Crystal	Space group	System	Functional	Energy relative to the unstrained cell [meV/atom]	Uniaxial stress, positive in tension [GPa]
AuCu3Sn4	#10	-1.5% uniaxial strain along [100]	GGA-PBEsol	2.113	-2.259
zinc-blende CdTe	F-43m	+1% uniaxial strain along [111]	PET-OMAD-S+D3(BJ) (machine-learned potential)	0.492	0.484